MgNb2Ru5B2 in #127, Mössbauer hyperfine parameters of 99Ru by r2SCAN -> average Mössbauer isomer shift (IS) referenced to ruthenium metal -0.18 mm/s
Rb2KIrF6 in #225 by HSE06 -> calculated energy band gap 4.72 eV
VRh in #123 by r2SCAN -> plasma frequency 7.07 eV, Fermi-surface rms average of vF 4.93 ×10⁵ m/s, ρ0λ product 5.24 ×10⁻¹⁶ Ω m², minimum plasma energy ħω_p 7.04 eV, largest principal value of ωp 7.08 eV, figure of merit ρλ along the optimal transport axis 5.04 ×10⁻¹⁶ Ω m²
LaRh3Cu2 in #191 by r2SCAN -> occupation n_5d per La atom 2.1, occupied La 5d band center relative to the Fermi level -2.72 eV, occupation n_4f per La atom 0.2, occupied La 4f band center relative to the Fermi level -1.74 eV, occupation n_4d per Rh atom 8.3, occupied Rh 4d band center relative to the Fermi level -2.39 eV
K4CeY3S8 in #166 by r2SCAN+rVV10 -> energy separation to the next valence band of the same spin 2.05 eV, energy spacing ΔE between the α- and β-spin valence-band tops 2.03 eV
Co2O(PO4) in C2/c by r2SCAN+U -> average Bader charge of Co 1.63 e, average Bader charge of P 3.90 e, average Bader charge of O -1.43 e
Ca2CuGa2 in #12 by r2SCAN -> 400–700 nm absorption cross section per volume of a sphere in water in the small-particle limit 25 μm²/μm³, 700–1350 nm absorption cross section per volume of a sphere in water in the small-particle limit 6.4 μm²/μm³
PuTeBr in #63 by r2SCAN+rVV10 -> DOS effective mass m*_DOS (holes) 1.9 m_e, valence band effective density of states Nv at room temperature 6.4e+19 cm^-3, energy separation to the next valence band of the same spin 0.01 eV
CsRb2AlSb2 in Ibam by r2SCAN+rVV10 -> minimum aluminum–antimony bond distance d_min 2.76 Å, minimum rubidium–antimony bond distance d_min 3.56 Å, NN Cs–Cs separation 3.65 Å
Fr2NaBiI6 in Fm-3m by r2SCAN+rVV10 -> distance to the convex hull 26 meV atom⁻¹, crystallographic density Dx 5.23 g cm⁻³, spin-orbit-corrected formation energy per atom -1.166 eV/atom
Y8RhPt5 in #82 by r2SCAN -> occupation n_4d per Y atom 2.0, occupied Y 4d band center relative to the Fermi level -2.72 eV, occupation n_4d per Rh atom 8.5, occupied Rh 4d band center relative to the Fermi level -2.49 eV, occupation n_5d per Pt atom 9.0, occupied Pt 5d band center relative to the Fermi level -3.72 eV
E-phase Mg3Cr2Al18 by r2SCAN -> 11 component of the elastic stiffness tensor in Voigt notation 157 GPa, 12 component of the elastic stiffness tensor in Voigt notation 53.5 GPa, 44 component of the elastic stiffness tensor in Voigt notation 64.6 GPa